Computed values

B4 ZnO
functional: r2SCAN + 3- and 4-phonon and isotope scattering
remark: not checked against measurements
mean inverse phonon lifetime at 1.5 THz and 300 K: 14 ns⁻¹
mean inverse phonon lifetime at 2 THz and 300 K: 22 ns⁻¹
mean inverse phonon lifetime at 3 THz and 300 K: 72 ns⁻¹
mean inverse phonon lifetime at 4 THz and 300 K: 120 ns⁻¹

transition state of the gas-phase abstraction Ru(C2H5)Cp(CO)2 + CH3 → Ru(CH3CH)Cp(CO)2 + CH4, reaction path with 2S+1 = 2
functional: ωB97X-D3(BJ)
imaginary frequency ν‡ (absolute value): 1618 cm-1
overall charge on the first reactant's atoms by Hirshfeld (stockholder) partitioning: 0.05 e
Nα − Nβ on the first reactant fragment: 0.48

gas-phase reaction AlEt3(NH2Me) → AlEt3 + MeNH2
functional: ωB97M-V//PBE0-D3(BJ)
remark: this method missed its lab check
BDE at 298 K: 113.8 kJ/mol
Gibbs free energy change of the reaction at 298 K and 1 bar: 64 kJ/mol
Gibbs free energy change of the reaction at 500 K and 1 bar: 30 kJ/mol
Gibbs free energy change of the reaction at 700 K and 1 bar: -3 kJ/mol

electron-impact dissociative attachment of SiFBrI gas forming SiFI and Br⁻
functional: r2SCAN-D4//ωB97X-D3(BJ)
remark: not checked against measurements
thermochemical onset at 0 K: -0.85 eV

amorphous-phase In2O3, hydroxyl's O at interstitial H (charge +1)
functional: r2SCAN ΔSCF
remark: a learned potential made the glass; some sites aren't minima in HSE06; some sites include a lasting rearrangement of the glass
1-standard-deviation spread of the O 1s XPS chemical shift over 16 sites: 0.40 eV

hydroxylated monoclinic ZrO2(-111), with 4.5 bridging OH per nm², carrying the product of O-H* + MoO2Cl2 → O-MoO2Cl* + HCl, reaction MoO2Cl* + H2 → MoHO2* + HCl, surface cell area 1.33 nm², p = 10 Pa
functional: transition-state theory on r2SCAN+rVV10
remark: not checked against measurements; the precursor's own reaction is doubtful
activation energy of the reaction from the adsorbed state, from the local Arrhenius slope at 250 °C: 1.68 eV
log10 of the forward prefactor in s⁻¹ at 250 °C, with the adsorbed state as the initial state: 11.7
log10[k(250 °C)/s⁻¹] for the adsorbed precursor state reacting: -4.5
log10 of the back-reaction rate constant in s⁻¹ at 250 °C: 11.0
activation energy from the local Arrhenius slope for gaseous product desorption at 250 °C: 0.18 eV
log10 of the pre-exponential factor for product desorption in s⁻¹ at 250 °C: 14.7

isolated system of one neutral technetium atom and one neutral cadmium atom, in the lowest electronic state located
functional: scalar-relativistic r2SCAN
energy separation of the two lowest-lying electronic configurations found at an internuclear distance of 2.6 Å: 0.25 eV

Ru in P6_3/mmc, randomly distributed substitutional Al on Ru sites, c = 3.1/100 per lattice site, no phonons, direction-averaged
functional: LDA + Kubo-Greenwood on PBEsol geometries
remark: not checked against measurements
residual resistivity ρ0: 19.8 uOhm cm
ρ_res/c (c = defect concentration): 6.3 μΩ cm per % of sites

amorphous oxide of In and Zn in the atomic ratio 1:2, O atom (neighbours Zn at 1.95 Å (which has 4 O), Zn at 1.99 Å (4 O), Zn at 2.06 Å (4 O), In at 2.22 Å (4 O); 2.88 Å from the defect) at an O vacancy holding one H (charge 0; as H on metal; the missing O was bonded to 1 In and 3 Zn; nearest metals In at 1.9 Å, Zn at 1.9 Å, In at 2.4 Å, In at 2.6 Å and Zn at 3.2 Å)
functional: r²SCAN
remark: not checked against measurements; a learned potential made the glass; it may ionize in a larger cell; this form is never the stable one in HSE06
oxygen-17 isotropic hyperfine coupling (HFC): -45.9 MHz
smallest-magnitude principal value of the ¹⁷O hyperfine tensor: -36.4 MHz
principal value of A(¹⁷O) with the second-largest magnitude: -36.6 MHz
largest-magnitude principal value of the ¹⁷O hyperfine tensor: -64.7 MHz

Cu2As in P4/nmm
functional: GGA-PBEsol
remark: not checked against measurements
product of bulk resistivity and electron mean free path for current along a, with constant mean free path: 9.33 ×10⁻¹⁶ Ω m²
ρ₀λ product along c (constant mean free path approximation): 12.0 ×10⁻¹⁶ Ω m²
orientation-averaged ρ₀λ figure of merit in the constant-mean-free-path approximation: 10.1 ×10⁻¹⁶ Ω m²

Si(111), with one H on each top Si atom, etch step (*Si)3SiF + F(g) → (*Si)2SiF2 + *Si• (F• breaking the Si-Si back bond), 1.15 nm² cell
functional: HSE06-D3(BJ)//r2SCAN+rVV10
remark: this method missed its lab check on barriers; a barrierless path may exist; its electronic state is in doubt; semilocal DFT tends to lower or remove radicals' barriers; the etchant has already bound at the start; the saddle may be that of another motion
barrier height measured from the initial state of the reaction path: 0.67 eV
relative energy of the transition state, with the separated reactants as zero: -2.19 eV

O vacancy near the interfaces of HfO2 over SiO2 on Si(001), 0.2 Å into the Si from interface 4, the lower (001) face of Si against SiO2, at a site bonded to 2 Si
functional: HSE
remark: one site in one model; shallow levels aren't counted
charge state stable for all Fermi levels in the Si band gap: 0.00 e

amorphous Al2O3 with 7.2 OH per 100 Å² of surface, reaction C2H5S* → C2H4 + S* + H* at a full inhibitor layer of ethanethiol (bound by EtSH + OH* → C2H5S* + H2O; 4.5 per nm²), 1.11 nm² supercell
functional: r2SCAN+rVV10
remark: one patch of a glass that a learned potential made; the slab has a lower form
r(H–O) for the bond formed, product structure: 0.97 Å

amorphous Ta2O5 with 4.7 OH per 100 Å² of surface, reaction O-H* + Mo(PhEt)2 → O-Mo(PhEt)(PhEt·H)* (Mo(PhEt)2 = bis(ethylbenzene)molybdenum), surface cell area 1.27 nm², p = 10 Pa
functional: transition-state theory on rev-vdW-DF2//r2SCAN+rVV10
remark: this method missed its lab check on sticking probabilities; a lower path may exist; crowded by its periodic images; one patch of a glass that a learned potential made; the slab has a lower form
activation energy of the reaction from the adsorbed state, from the local Arrhenius slope at 250 °C: 1.17 eV
log10[k(250 °C)/s⁻¹] for the adsorbed precursor state reacting: 1.2
log10 of forward reaction events per site per second at 250 °C, disregarding the reverse reaction: -3.0

hydrogen interstitial (H_i) in amorphous Ga-Zn oxide with Ga:Zn = 2:1, Fermi level at the conduction band edge, relative to ½H2
functional: HSE06 (relaxed in HSE06)
remark: a learned potential made the glass; the activation energy is too high, to judge by measurements
standard deviation among samples of the sum E_f(most stable site) + long-range Em, charge +1: 0.17 eV

amorphous oxide of Ga and Zn in the atomic ratio 5:1, Ga atom (neighbours O at 1.79, 1.86 and 1.90 Å; H at 1.59 Å; nearest metal Ga at 3.05 Å; 1.59 Å from the defect) at an O vacancy holding one H (charge 0; as H on metal; the missing O was bonded to 3 Ga; nearest metals Ga at 1.8 Å, Ga at 2.0 Å, Ga at 2.1 Å, Ga at 3.2 Å and Ga at 3.4 Å)
functional: r²SCAN
remark: not checked against measurements; a learned potential made the glass; it may ionize in a larger cell; this method's Ga and In couplings were 30 to 70% too small in two measured radicals; the isotropic part lacks core polarization; this form is never the stable one in HSE06
⁶⁹Ga isotropic hyperfine coupling constant: 110 MHz
smallest-magnitude principal value of the ⁶⁹Ga hyperfine tensor: 101 MHz
intermediate-magnitude principal component of the gallium-69 hyperfine interaction: 103 MHz
⁶⁹Ga hyperfine principal value (largest in magnitude): 127 MHz

first intermediate along the Si–N bond-breaking pathway for Si(NH2)2F-NH2 (SiN_x cluster model) + HF in water, 3 further explicit waters, etchant at 1 mol/L, associative path; at this point: adduct
functional: ωB97M-V/SMD//B3LYP-D4
WBI(Si–N_leaving): 0.76
IAO atomic charge at the Si centre: 1.87 e
IAO partial charge of the leaving nitrogen atom: -1.02 e

Langmuir–Hinshelwood reaction NH3* + F* → NH2* + HF* on the Si termination of PtSi(011) (axis convention b < a < c)
functional: r2SCAN+rVV10//rev-vdW-DF2
remark: not checked against measurements
ΔrE for separately adsorbed species: 1.84 eV

bare TiN(100) following oxygen adsorption, 8.4 × 10¹⁴ cm⁻² O added, reaction 1/2 O2(g) → O(surface), 0.71 nm² surface cell
functional: r2SCAN+rVV10
remark: not checked against measurements; a rebuilt layer, which a real surface needn't reach; the slab may be too thin
mean energy of reaction for building up this coverage from zero: -3.45 eV
avg. reaction energy, initial coverage 5.6 nm⁻², final coverage as stated: -3.41 eV

5-atom W cluster on the Cu(100) surface, minimum-energy piled-up or vertical arrangement
functional: r2SCAN+rVV10
minimum intra-cluster W-W bond length: 2.47 Å
minimum distance to surface Cu atoms: 2.60 Å
cluster net charge from Bader analysis: 1.02 e
net Hirshfeld spin moment of the cluster: 0.0 μB
E_adh, frozen free-cluster reference (positive = bound): 11.88 eV

CH3N(CH)NH adsorbed on Pt(111)
functional: r2SCAN+rVV10//rev-vdW-DF2
remark: the same calculation in rev-vdW-DF2 missed its lab check
reaction energy to form it from the gases CH4, NH3 and H2: 3.14 eV

isolated system of one neutral niobium atom and one neutral gold atom, lowest unrestricted SCF solution located
functional: scalar-relativistic r2SCAN
number of unpaired electrons (nα − nβ) at r = 0.35 Å: 2
number of unpaired electrons (nα − nβ) at r = 0.4 Å: 2
number of unpaired electrons (nα − nβ) at r = 0.45 Å: 2
number of unpaired electrons (nα − nβ) at r = 0.5 Å: 4
number of unpaired electrons (nα − nβ) at r = 0.6 Å: 4
number of unpaired electrons (nα − nβ) at r = 0.7 Å: 4

NiAl(110) with 4.3 Br per nm² on its terrace, etch step *AlBr + *Br → AlBr2(g) (the Al is an adatom, and takes Br from the terrace), 0.92 nm² surface cell
functional: rev-vdW-DF2//r2SCAN+rVV10
remark: not checked against measurements
Ea: 0.01 eV
barrier for the reverse step, starting from the adsorbed products: 0.27 eV

amorphous-phase InGaZnO4, O atom (bonded to 1 In, 1 Ga and 1 Zn; 3.69 Å from the defect) at interstitial H (charge +1; as a hydroxyl; nearest metals Zn at 2.3 Å, Zn at 2.4 Å, Zn at 2.5 Å, In at 2.5 Å and In at 2.7 Å)
functional: r²SCAN
remark: such values missed their lab check; a learned potential made the glass
nuclear quadrupole coupling constant C_Q of ¹⁷O: 4.51 MHz
quadrupolar asymmetry: 0.89